| Crystal | Space group | Theory | T$_c$ (μ* = 0.10) [K] | T$_c$ (μ* = 0.16) [K] |
|---|---|---|---|---|
| WP2 | C2/m | DFT (r2SCAN) | 0.68 | 0.00 |